Relaxed structures from a DFT study of MoCl5 adsorbed on Si-terminated Mo3Si(110) precovered with 17.7 Mo per nm²

They can include metastable forms and reference structures, such as a clean host or a free molecule. Learned potentials proposed many of the starting structures, and made any amorphous part.

A slab (Cl5Mo73Si24), relaxed in rev-vdW-DF2 with the first 32 atoms held:
102
Lattice="11.9807 0 0 -3.9936 11.2955 0 0 0 27.5" pbc="T T F"
Si 5.99 0 6
Si 9.984 1.412 6
Si 1.997 2.824 6
Si 5.99 4.236 6
Si -1.997 5.648 6
Si 1.997 7.06 6
Si 5.99 8.472 6
Si -1.997 9.884 6
Mo 0.499 0.706 6.865
Mo 3.494 0.706 6.865
Mo -0.499 3.53 6.865
Mo 8.486 3.53 6.865
Mo 4.493 6.354 6.865
Mo 7.488 6.354 6.865
Mo 0.499 9.178 6.865
Mo 3.494 9.178 6.865
Mo 7.987 0.706 7.729
Mo 5.99 2.118 7.729
Mo 3.994 3.53 7.729
Mo 1.997 4.942 7.729
Mo 0 6.354 7.729
Mo -1.997 7.766 7.729
Mo 7.987 9.178 7.729
Mo 5.99 10.589 7.729
Mo 1.498 2.118 8.594
Mo 10.483 2.118 8.594
Mo 6.489 4.942 8.594
Mo 9.485 4.942 8.594
Mo 2.496 7.766 8.594
Mo 5.491 7.766 8.594
Mo -1.498 10.589 8.594
Mo 1.498 10.589 8.594
Si 0.005 0.011 9.425
Si 3.985 1.398 9.439
Si 7.997 2.834 9.429
Si -0.008 4.222 9.429
Si 3.998 5.66 9.433
Si 7.981 7.051 9.426
Si 0.008 8.483 9.434
Si 3.985 9.875 9.432
Mo 6.515 0.732 10.319
Mo 9.465 0.675 10.328
Mo 5.469 3.502 10.324
Mo 2.516 3.556 10.328
Mo 1.468 6.322 10.323
Mo -1.48 6.383 10.329
Mo -2.513 9.159 10.323
Mo 6.499 9.201 10.326
Mo 1.982 0.698 11.187
Mo -0.006 2.11 11.18
Mo 9.982 3.532 11.185
Mo 7.991 4.947 11.172
Mo 5.999 6.363 11.178
Mo 3.999 7.768 11.188
Mo 2 9.176 11.188
Mo -0.001 10.585 11.193
Mo 4.468 2.074 12.047
Mo 7.52 2.158 12.046
Mo 0.472 4.89 12.038
Mo 3.527 4.987 12.049
Mo 8.473 7.747 12.038
Mo 7.489 10.617 12.038
Mo -0.483 7.803 12.058
Mo 4.471 10.54 12.06
Si 6.001 4.253 12.85
Si 1.995 7.056 12.846
Si 9.983 1.407 12.879
Si 1.984 2.792 12.872
Si 9.969 5.626 12.899
Si 5.967 8.45 12.92
Si -1.983 9.918 12.905
Si 2.002 11.292 12.85
Mo 7.496 6.291 13.841
Mo 0.464 0.728 13.883
Mo 3.474 0.672 13.921
Mo -0.545 3.436 13.873
Mo 8.497 3.602 13.906
Mo 4.532 6.389 13.921
Mo 3.454 9.104 13.898
Mo 0.548 9.232 13.887
Mo 7.994 0.745 14.447
Mo 5.985 2.151 14.465
Mo 3.992 3.54 14.471
Mo 2.013 4.911 14.46
Mo -0.005 6.288 14.454
Mo 7.953 9.14 14.454
Mo -1.95 7.765 14.557
Mo 5.942 10.58 14.594
Mo 2.333 7.574 15.339
Mo 1.65 10.778 15.334
Mo 1.653 2.156 15.377
Mo 6.352 4.835 15.408
Mo -1.816 10.546 15.425
Mo 10.274 2.095 15.458
Mo 5.787 7.849 15.517
Mo 9.626 5.085 15.567
Mo 8.377 7.019 16.6
Cl -1.616 8.573 16.928
Cl 5.498 9.858 16.939
Cl 10.056 3.524 17.421
Cl 6.09 6.252 17.399
Cl 8.852 6.654 18.869

A slab (Cl5Mo73Si24), relaxed in rev-vdW-DF2 with the first 32 atoms held:
102
Lattice="11.9807 0 0 -3.9936 11.2955 0 0 0 27.5" pbc="T T F"
Si 5.99 0 6
Si 9.984 1.412 6
Si 1.997 2.824 6
Si 5.99 4.236 6
Si -1.997 5.648 6
Si 1.997 7.06 6
Si 5.99 8.472 6
Si -1.997 9.884 6
Mo 0.499 0.706 6.865
Mo 3.494 0.706 6.865
Mo -0.499 3.53 6.865
Mo 8.486 3.53 6.865
Mo 4.493 6.354 6.865
Mo 7.488 6.354 6.865
Mo 0.499 9.178 6.865
Mo 3.494 9.178 6.865
Mo 7.987 0.706 7.729
Mo 5.99 2.118 7.729
Mo 3.994 3.53 7.729
Mo 1.997 4.942 7.729
Mo 0 6.354 7.729
Mo -1.997 7.766 7.729
Mo 7.987 9.178 7.729
Mo 5.99 10.589 7.729
Mo 1.498 2.118 8.594
Mo 10.483 2.118 8.594
Mo 6.489 4.942 8.594
Mo 9.485 4.942 8.594
Mo 2.496 7.766 8.594
Mo 5.491 7.766 8.594
Mo -1.498 10.589 8.594
Mo 1.498 10.589 8.594
Si 0.01 0.008 9.432
Si 3.988 1.401 9.432
Si 7.993 2.837 9.429
Si -0.006 4.227 9.426
Si 4.002 5.656 9.425
Si 7.977 7.047 9.429
Si 0.009 8.483 9.434
Si 3.983 9.871 9.439
Mo 6.506 0.738 10.319
Mo 9.466 0.676 10.324
Mo 2.515 3.547 10.326
Mo 5.469 3.5 10.328
Mo 1.485 6.332 10.323
Mo -1.476 6.38 10.329
Mo -2.516 9.139 10.323
Mo 6.508 9.205 10.328
Mo 1.997 0.712 11.188
Mo 0.006 2.129 11.178
Mo 9.988 3.535 11.171
Mo 7.99 4.941 11.184
Mo 5.984 6.345 11.18
Mo 3.99 7.749 11.187
Mo 1.993 9.175 11.193
Mo -0.003 10.591 11.187
Mo 7.515 2.161 12.046
Mo 0.486 4.923 12.039
Mo 3.52 4.952 12.038
Mo 8.446 7.723 12.038
Mo 4.46 10.552 12.047
Mo 7.519 10.635 12.049
Mo 4.453 2.081 12.059
Mo -0.469 7.794 12.058
Si 9.997 1.428 12.85
Si -2 9.881 12.846
Si 5.984 0.004 12.85
Si 1.984 2.794 12.919
Si 5.986 4.233 12.879
Si 9.968 5.627 12.899
Si 2.024 7.084 12.905
Si 5.964 8.449 12.872
Mo -0.561 3.516 13.841
Mo 3.439 0.643 13.897
Mo 0.52 0.754 13.921
Mo 8.551 3.564 13.906
Mo 4.526 6.327 13.883
Mo 7.415 6.279 13.872
Mo 3.47 9.147 13.92
Mo 0.534 9.242 13.887
Mo 6.025 2.137 14.447
Mo 8.02 0.711 14.465
Mo 1.973 4.896 14.454
Mo -2.057 7.74 14.454
Mo 7.952 9.182 14.46
Mo 6 10.593 14.472
Mo 4.001 3.48 14.594
Mo -0.017 6.397 14.557
Mo -1.624 10.373 15.339
Mo 1.625 10.796 15.334
Mo 10.429 1.952 15.408
Mo 2.563 7.45 15.426
Mo 5.475 7.925 15.377
Mo 1.48 2.424 15.517
Mo 6.537 4.737 15.457
Mo 9.574 5.122 15.567
Mo -0.165 4.588 16.599
Cl 3.469 2.824 16.941
Cl 0.636 6.983 16.927
Cl -0.128 2.175 17.399
Cl 7.957 5.007 17.421
Cl -0.666 4.915 18.868

A slab (Cl5Mo73Si24), relaxed in rev-vdW-DF2 with the first 32 atoms held:
102
Lattice="11.9807 0 0 -3.9936 11.2955 0 0 0 27.5" pbc="T T F"
Si 5.99 0 6
Si 9.984 1.412 6
Si 1.997 2.824 6
Si 5.99 4.236 6
Si -1.997 5.648 6
Si 1.997 7.06 6
Si 5.99 8.472 6
Si -1.997 9.884 6
Mo 0.499 0.706 6.865
Mo 3.494 0.706 6.865
Mo -0.499 3.53 6.865
Mo 8.486 3.53 6.865
Mo 4.493 6.354 6.865
Mo 7.488 6.354 6.865
Mo 0.499 9.178 6.865
Mo 3.494 9.178 6.865
Mo 7.987 0.706 7.729
Mo 5.99 2.118 7.729
Mo 3.994 3.53 7.729
Mo 1.997 4.942 7.729
Mo 0 6.354 7.729
Mo -1.997 7.766 7.729
Mo 7.987 9.178 7.729
Mo 5.99 10.589 7.729
Mo 1.498 2.118 8.594
Mo 10.483 2.118 8.594
Mo 6.489 4.942 8.594
Mo 9.485 4.942 8.594
Mo 2.496 7.766 8.594
Mo 5.491 7.766 8.594
Mo -1.498 10.589 8.594
Mo 1.498 10.589 8.594
Si 0.007 0.013 9.432
Si 3.987 1.404 9.42
Si 7.999 2.838 9.433
Si -0.01 4.226 9.428
Si 4.002 5.663 9.432
Si 7.981 7.051 9.448
Si 0.01 8.483 9.432
Si 3.988 9.871 9.428
Mo 6.517 0.736 10.316
Mo 9.463 0.676 10.323
Mo 5.48 3.514 10.325
Mo 2.514 3.566 10.315
Mo 1.476 6.324 10.323
Mo -1.478 6.38 10.324
Mo -2.515 9.152 10.339
Mo 6.507 9.205 10.325
Mo 2.003 0.709 11.174
Mo 0 2.132 11.185
Mo 9.98 3.531 11.185
Mo 7.98 4.939 11.203
Mo 5.989 6.347 11.202
Mo 3.995 7.763 11.185
Mo 2.009 9.183 11.185
Mo 0 10.596 11.173
Mo 4.476 2.094 12.018
Mo -0.477 7.812 12.038
Mo 4.47 10.545 12.049
Mo 7.524 10.626 12.037
Mo 7.502 2.152 12.055
Mo 0.465 4.906 12.05
Mo 3.519 4.967 12.053
Mo 8.465 7.737 12.069
Si 9.989 1.421 12.857
Si 1.995 2.81 12.862
Si 5.995 4.243 12.936
Si 9.978 5.652 12.869
Si 2.003 7.068 12.858
Si 5.996 8.468 12.869
Si -1.96 9.936 12.91
Si 1.983 11.29 12.861
Mo 3.488 0.697 13.874
Mo 0.531 0.758 13.87
Mo -0.542 3.5 13.923
Mo 8.526 3.571 13.883
Mo 7.458 6.311 13.945
Mo 4.516 6.408 13.88
Mo 3.479 9.128 13.923
Mo 0.537 9.226 13.87
Mo 8.004 0.639 14.458
Mo 6.007 2.076 14.53
Mo 3.948 3.53 14.523
Mo 1.927 4.937 14.462
Mo -0.006 6.382 14.465
Mo -1.971 7.81 14.496
Mo 8.019 9.216 14.495
Mo 6.018 10.594 14.466
Mo 10.412 1.938 15.367
Mo 1.596 2.27 15.417
Mo 9.529 5.156 15.366
Mo 2.345 7.646 15.368
Mo 5.683 7.871 15.366
Mo 1.603 10.735 15.417
Mo 6.326 4.739 15.489
Mo -1.556 10.512 15.492
Mo 4.1 1.581 16.783
Cl 6.549 2.454 16.884
Cl 4.068 4.182 16.879
Cl 1.71 0.899 17.405
Cl 0.277 10.401 17.407
Cl 4.287 1.855 19.145
